Simulation summary

Within GGA-PBEsol, orthorhombic antipolar Hf0.5Zr0.5O2 (space group No. 61, Pbca) containing calcium on 6.25% and tantalum on 12.5% of its cation sites (zero stress, one Hf13Zr13Ta4Ca2O64 special quasirandom structure (SQS)) (remark: not checked against measurements) is found to have an energy relative to the polar Pca21 phase of -12.2 meV per formula unit.
Sr,Mo:HfO2, orthorhombic Pbcn, 6.25% Sr + 6.25% Mo on cation sites (zero stress, one Hf28Sr2Mo2O64 special quasirandom structure (SQS)) was studied in HSE06 on r²SCAN+rVV10 geometries (remark: not checked against measurements), where its energy relative to the polar Pca21 phase equals -18.2 meV per formula unit.
Within HSE06 on r²SCAN+rVV10 geometries, vacancy-compensated monoclinic P21/c ZrO2 (6.25 cation% Al, 1.56% of O sites vacant) with the dopants in successively filled adjacent cation layers perpendicular to [010] of the polar phase (Zr30Al2O63 supercell, zero stress) (remark: not checked against measurements) is found to have an energy relative to the polar Pca21 phase of -58.3 meV per formula unit.
Within DFT-LDA, tetragonal (P42/nmc) Hf0.5Zr0.5O2 co-doped with 12.5 at.% Sc and 6.25 at.% Mo (cation basis) (zero stress, one Hf13Zr13Sc4Mo2O64 special quasirandom structure (SQS)) (remark: the same calculation in r2SCAN+rVV10 missed its lab check) is found to have an energy relative to the polar Pca21 phase of 6.1 meV per formula unit.
monoclinic (P21/c) HfO2 with Al on 6.25% of the cation sites and Mo on 3.12% of the cation sites (stress-free, one quasi-random Hf29Al2MoO64 cell) was studied in HSE06 on r²SCAN+rVV10 geometries (remark: not checked against measurements), where its energy relative to the polar Pca21 phase equals -64.9 meV per formula unit.
orthorhombic antipolar HfO2 (space group No. 61, Pbca) containing scandium on 3.12% and phosphorus on 3.12% of its cation sites (zero stress, one Hf30ScPO64 special quasirandom structure (SQS)) was studied in r²SCAN (remark: not checked against measurements), where its energy relative to the polar Pca21 phase equals -2.5 meV per formula unit.
Within r²SCAN, antipolar o-Hf0.25Zr0.75O2 (Pbca) with 6.25% Sr cation substitution compensated by 3.12% vacancies on the O sublattice (zero stress, one Zr23Hf7Sr2O62 special quasirandom structure (SQS)) (remark: not checked against measurements) is found to have an energy relative to the polar Pca21 phase of -17.9 meV per formula unit.
Within r²SCAN+rVV10, Hf0.75Zr0.25O2 in the tetragonal P42/nmc structure with Ga replacing 6.25% of the cations, charge-balanced by vacancies on 1.56% of the O sites (zero stress, one Hf23Zr7Ga2O63 special quasirandom structure (SQS)) (remark: this method missed its lab check; the tetragonal cell is distorted, and is tetragonal only on average) is found to have an energy relative to the polar Pca21 phase of 22.4 meV per formula unit.
Within GGA-PBEsol, orthorhombic antipolar Hf0.5Zr0.5O2 (space group No. 61, Pbca) containing barium on 3.12% and tantalum on 6.25% of its cation sites (zero stress, one Zr15Hf14Ta2BaO64 special quasirandom structure (SQS)) (remark: not checked against measurements) is found to have an energy relative to the polar Pca21 phase of -15.1 meV per formula unit.
Within HSE06 on r²SCAN+rVV10 geometries, tetragonal (P42/nmc) ZrO2 co-doped with 3.12 at.% Ba and 3.12 at.% Mo (cation basis) (zero stress, one Zr30BaMoO64 special quasirandom structure (SQS)) (remark: the same calculation in r2SCAN+rVV10 missed its lab check) is found to have an energy relative to the polar Pca21 phase of 1.0 meV per formula unit.
Within GGA-PBEsol, antipolar orthorhombic (Pbca) ZrO2 with Sc on 6.25% of the cation sites and Cl on 3.12% of the anion sites (stress-free, one quasi-random Zr30Sc2O62Cl2 cell) (remark: not checked against measurements) is found to have an energy relative to the polar Pca21 phase of -14.7 meV per formula unit.
Within GGA-PBEsol, O-deficient Si-doped monoclinic Hf0.5Zr0.5O2 (P21/c), 6.25% of cations replaced by Si and 1.56% of O sites vacant without charge compensation (zero stress, one Hf15Zr15Si2O63 special quasirandom structure (SQS)) (remark: not checked against measurements) is found to have an energy relative to the polar Pca21 phase of -51.2 meV per formula unit.
Within r²SCAN, tetragonal (P42/nmc) ZrO2 co-doped with 6.25 at.% Y and 3.12 at.% W (cation basis) (zero stress, one Zr29Y2WO64 special quasirandom structure (SQS)) (remark: the same calculation in r2SCAN+rVV10 missed its lab check) is found to have an energy relative to the polar Pca21 phase of 11.2 meV per formula unit.
m-phase HfO2 (P21/c) containing barium at 6.25% and tantalum at 12.5% of all cations (zero stress, one Hf26Ta4Ba2O64 special quasirandom structure (SQS)) was studied in r²SCAN+rVV10 (remark: not checked against measurements), where its energy relative to the polar Pca21 phase equals -45.2 meV per formula unit.
Within r²SCAN+rVV10, monoclinic-phase ZrO2 (P21/c) with 3.12% of anion sites occupied by Se (Zr32O62Se2 supercell, zero stress) (remark: not checked against measurements) is found to have an energy relative to the polar Pca21 phase of -46.7 meV per formula unit.
HfO2:Y,H (P21/c monoclinic) with 3.12% cation-site Y and 1.56% anion-site H (zero stress, one Hf31YO63H special quasirandom structure (SQS)) was studied in GGA-PBEsol (remark: not checked against measurements), where its energy relative to the polar Pca21 phase equals -57.1 meV per formula unit.
tetragonal (P42/nmc) Hf0.5Zr0.5O2 co-doped with 6.25 at.% Si and 6.25 at.% Ce (cation basis) (zero stress, one Hf14Zr14Si2Ce2O64 special quasirandom structure (SQS)) was studied in DFT-LDA (remark: the same calculation in r2SCAN+rVV10 missed its lab check; the tetragonal cell is distorted, and is tetragonal only on average), where its energy relative to the polar Pca21 phase equals -80.0 meV per formula unit.
antipolar orthorhombic (Pbca) Hf0.5Zr0.5O2 with Tm on 18.8% of the cation sites and compensating vacancies on 4.69% of the O sites (stress-free, one quasi-random Hf13Zr13Tm6O61 cell) was studied in r²SCAN (remark: not checked against measurements; the polar phase is strongly distorted; a more distorted form of the stress-free antipolar phase is lower), where its energy relative to the polar Pca21 phase equals -1.2 meV per formula unit.
Within r²SCAN+rVV10, vacancy-compensated Cr-doped HfO2 (monoclinic, P21/c) with 12.5% Cr on cation sites and 3.12% vacancies on O sites (zero stress, one Hf28Cr4O62 special quasirandom structure (SQS)) (remark: not checked against measurements) is found to have an energy relative to the polar Pca21 phase of -49.8 meV per formula unit.
Within HSE06 on r²SCAN+rVV10 geometries, m-phase ZrO2 (P21/c) containing strontium at 6.25% and tungsten at 6.25% of all cations (zero stress, one Zr28Sr2W2O64 special quasirandom structure (SQS)) (remark: not checked against measurements) is found to have an energy relative to the polar Pca21 phase of -40.1 meV per formula unit.
tetragonal (P42/nmc) Hf0.5Zr0.5O2 co-doped with 6.25 at.% Mg and 12.5 at.% Nb (cation basis) (zero stress, one Hf13Zr13Nb4Mg2O64 special quasirandom structure (SQS)) was studied in GGA-PBEsol (remark: the same calculation in r2SCAN+rVV10 missed its lab check; the tetragonal cell is distorted, and is tetragonal only on average), where its energy relative to the polar Pca21 phase equals 34.5 meV per formula unit.
tetragonal (P42/nmc) ZrO2 with N on 3.12% of the anion sites and Cl on 3.12% of the anion sites (stress-free, Zr32O60N2Cl2 cell) was studied in r²SCAN (remark: the same calculation in r2SCAN+rVV10 missed its lab check; the tetragonal cell is distorted, and is tetragonal only on average), where its energy relative to the polar Pca21 phase equals 25.8 meV per formula unit.
HfO2 in the tetragonal P42/nmc structure with Ho replacing 12.5% of the cations, charge-balanced by vacancies on 3.12% of the O sites (zero stress, one Hf28Ho4O62 special quasirandom structure (SQS)) was studied in r²SCAN (remark: the same calculation in r2SCAN+rVV10 missed its lab check; the tetragonal cell is distorted, and is tetragonal only on average), where its energy relative to the polar Pca21 phase equals -2.8 meV per formula unit.
Hf0.5Zr0.5O2:Sc,H (P21/c monoclinic) with 3.12% cation-site Sc and 1.56% anion-site H (zero stress, one Zr16Hf15ScO63H special quasirandom structure (SQS)) was studied in DFT-LDA (remark: not checked against measurements), where its energy relative to the polar Pca21 phase equals -45.8 meV per formula unit.
Within r²SCAN+rVV10, tetragonal (P42/nmc) ZrO2 co-doped with 3.12 at.% Sr and 3.12 at.% W (cation basis) (zero stress, one Zr30SrWO64 special quasirandom structure (SQS)) (remark: this method missed its lab check) is found to have an energy relative to the polar Pca21 phase of 8.3 meV per formula unit.
tetragonal (P42/nmc) Hf0.5Zr0.5O2 co-doped with 12.5 at.% Y and 6.25 at.% Mo (cation basis) (zero stress, one Hf13Zr13Y4Mo2O64 special quasirandom structure (SQS)) was studied in HSE06 on r²SCAN+rVV10 geometries (remark: the same calculation in r2SCAN+rVV10 missed its lab check; the tetragonal cell is distorted, and is tetragonal only on average), where its energy relative to the polar Pca21 phase equals -16.7 meV per formula unit.
tetragonal (P42/nmc) Hf0.5Zr0.5O2 co-doped with 3.12 at.% Ca and 3.12 at.% W (cation basis) (zero stress, one Hf15Zr15CaWO64 special quasirandom structure (SQS)) was studied in r²SCAN+rVV10 (remark: this method missed its lab check), where its energy relative to the polar Pca21 phase equals 34.6 meV per formula unit.
Within HSE06 on r²SCAN+rVV10 geometries, Ca,Nb:HfO2, orthorhombic Pbcn, 3.12% Ca + 6.25% Nb on cation sites (zero stress, one Hf29Nb2CaO64 special quasirandom structure (SQS)) (remark: not checked against measurements) is found to have an energy relative to the polar Pca21 phase of -7.2 meV per formula unit.
Within r²SCAN+rVV10, m-phase Hf0.5Zr0.5O2 (P21/c) containing strontium at 3.12% and tantalum at 6.25% of all cations (zero stress, one Zr15Hf14Ta2SrO64 special quasirandom structure (SQS)) (remark: not checked against measurements) is found to have an energy relative to the polar Pca21 phase of -33.7 meV per formula unit.
Within r²SCAN+rVV10, Ca,W:HfO2, orthorhombic Pbcn, 6.25% Ca + 6.25% W on cation sites (zero stress, one Hf28Ca2W2O64 special quasirandom structure (SQS)) (remark: not checked against measurements) is found to have an energy relative to the polar Pca21 phase of 48.8 meV per formula unit.
vacancy-compensated Tb-doped HfO2 (monoclinic, P21/c) with 6.25% Tb on cation sites and 1.56% vacancies on O sites (zero stress, one Hf30Tb2O63 special quasirandom structure (SQS)) was studied in r²SCAN+rVV10 (remark: not checked against measurements), where its energy relative to the polar Pca21 phase equals -31.5 meV per formula unit.
Within HSE06 on r²SCAN+rVV10 geometries, m-phase HfO2 (P21/c) containing scandium at 3.12% and vanadium at 3.12% of all cations (zero stress, one Hf30ScVO64 special quasirandom structure (SQS)) (remark: not checked against measurements) is found to have an energy relative to the polar Pca21 phase of -62.4 meV per formula unit.